crystal & system & method & distance from Sc to O (the 5th nearest O) [Å] & stretching force constant between Sc and O (the 5th nearest O) [eV/Å²] & distance from Sc to O (the 6th nearest O) [Å] & stretching force constant between Sc and O (the 6th nearest O) [eV/Å²] & distance from Sc to O (the 7th nearest O) [Å] & stretching force constant between Sc and O (the 7th nearest O) [eV/Å²] \\
\hline
monoclinic hafnia & Sc replacing Hf (Sc$_{Hf}$), charge state -1 & DFT (PBEsol) & 2.21 & 1.0 & 2.25 & -0.4 & 2.28 & -0.2 \\